Within TASK, the oxygen vacancy (V_O) close to the interface of indium-terminated InP(001) with Al2O3 (0.1 Å into the amorphous Al2O3 from interface 1, the upper cation-terminated (001) face of InP against Al2O3) (remark: one site in one model; a metastable level in HSE06; includes a wider rearrangement of the stack; a lower structure may be missing; the same calculation in HSE06 missed its lab check) is found to have an energy of the +2/+1 transition level relative to the valence-band edge of InP of 0.25 eV.